Crystal	Symmetry	Case	Method	Result
monoclinic GaMgF5	C2/c	ε_biax = -1.2% in the (100) plane	HSE06 hybrid DFT	length of lattice vector a 8.413 Å; unit-cell edge length b 5.930 Å; c 7.370 Å; crystallographic density Dx 3.821 g/cm3; average nearest-neighbor distance 1.869 Å; shortest F–neighbor distance in the first coordination shell 1.826 Å
monoclinic Lu2YFr3S6	C2/m	under 1 GPa	HSE06 hybrid DFT	length of lattice vector a 6.979 Å; unit-cell edge length b 12.09 Å; c 8.432 Å; crystallographic density Dx 6.317 g/cm3; average nearest-neighbor distance 2.916 Å; shortest Y–neighbor distance in the first coordination shell 2.758 Å